Computed values

zinc-blende aluminium phosphide, (110) slab, 9.7 Å thick layer by WC (remark: doubtful: it includes the strain energy of another functional's geometry) → specific surface energy 0.99 J m⁻²
Al3As2Sb (space group P3m1), (11-20) slab, 8.3 Å thick layer by PBE → ionization potential 5.02 eV
LiAg2Al (space group Fm-3m), neutral Ag vacancy, 32-atom cell by LDA → N(E) within ~0.4 eV of E_F 0.289 states/eV per atom
W3GeSi5 (space group Fmm2), (010) slab, 20.5 Å thick layer by LDA → vacuum work function 4.46 eV
Sr-122 (SrFe2As2) (space group I4/mmm), neutral V_Sr, 25 atoms per supercell by PBE (remark: doubtful) → mean outward relaxation of the nearest neighbours around the defect -0.014 angstrom, largest displacement magnitude among host-lattice atoms 0.097 angstrom
rock-salt tin(II) selenide, (001) slab, 8.9 Å thick layer by LDA → specific surface energy 0.37 J m⁻²
hcp yttrium (space group P63/mmc), (10-10) slab, 15.6 Å thick layer by rVV10 → N(E) within ~0.2 eV of E_F 1.982 states/eV per atom
Hf3ZrO8 (space group Pmm2) by HSE06 → calculated widest band gap in the vicinity of the Fermi level 6.134 eV, calculated HOMO-LUMO gap 6.134 eV
orthorhombic NiGe (space group Pnma), (100) surface, 5.3 Å film by PBEsol → avg. NN distance r_NN 2.328 angstrom, film thickness (nucleus to nucleus) 4.752 angstrom, min. internuclear distance 2.294 angstrom
MgZnO2 (space group R3m), (11-20) surface, 4.8 Å film by BLYP → ionization potential 5.30 eV
Ti2CSn MAX phase, In_Sn, biaxially strained by +1.6% in the ordered crystal's own (0001) plane, 1 out of 8 by r2SCAN+D3(BJ)+SOC → N(E) within ~0.4 eV of E_F 0.446 states/eV per atom
WS2, sheet by HSE06@PBE → E_vac − E_CBM 3.52 eV